Calculated properties

Within LDA, Ga2SnTe4 in C2/m (on the lattice of Ga2GeTe4) is found to have a DOS near EF (about ±0.2 eV) of 0.334 states/eV per atom.
TiNbNi2Zn2 in P-3m1 (at 5 GPa) was studied in r2SCAN+SOC, where its DOS near EF (about ±0.2 eV) equals 0.400 states/eV per atom.
Within HSE06, TaWNb in Amm2 is found to have a DOS near EF (about ±0.2 eV) of 0.815 states/eV per atom.
HfTi3N4 in Pmmm was studied in LDA, where its DOS near EF (about ±0.2 eV) equals 0.386 states/eV per atom.